Calculated properties

Q: What does LC-ωPBE-D3(BJ)/SMD//B3LYP-D4 give for the transformation of H₂O plus Ge(OH)₂(OGeH₃)₂ into GeH₃(OH) plus Ge(OH)₃(OGeH₃) under aqueous conditions (pure water as a continuum only, non-dissociated solutes at 1 mol/L) (remark: checked against only a few measurements)?
A: The free energy of reaction ΔG_r (T = 25 °C) is -2.8 kJ mol⁻¹.

Q: What does ωB97M-V/C-PCM//B3LYP-D4 give for the reaction of As(OH)₂(OAs(OH)₂) with HCl in water to yield AsCl(OH)₂ and As(OH)₃ (pure water as a continuum only, non-dissociated solutes at 1 mol/L) (remark: checked against only a few measurements)?
A: The free energy of reaction ΔG_r (T = 25 °C) is -27.7 kJ mol⁻¹.

Task: estimate the ωB97M-V/SMD//B3LYP-D4 result for the aqueous reaction SiF3(N(SiH3)2) + NH2OH → SiF3(ONH2) + SiH3(NHSiH3) (undissociated molecules at 1 mol/L in pure water, no explicit solvent) (remark: checked against only a few measurements).
Answer: free energy of reaction ΔG_r (T = 25 °C) -20.2 kJ mol⁻¹ and Δ_rE (electronic) -13.1 kJ mol⁻¹

Q: What does ωB97M-V/SMD//B3LYP-D4 give for the transformation of CH₃C(O)OOH plus Si(OH)(GeH₃)₂(SiH₃) into CH₃COOH plus Si(OH)(GeH₃)₂(OSiH₃) under aqueous conditions (pure water as a continuum only, non-dissociated solutes at 1 mol/L) (remark: checked against only a few measurements)?
A: The free energy of reaction ΔG_r (T = 25 °C) is -522.5 kJ mol⁻¹ and the Δ_rE (electronic) is -529.5 kJ mol⁻¹.